[r2SCAN] tetragonal GdTc2P2 in I4/mmm: net magnetization = 1.01 T, spin polarization P at the Fermi energy = -4 %
[r2SCAN] BaReN3 in C2/c: heat of formation = -0.68 eV atom⁻¹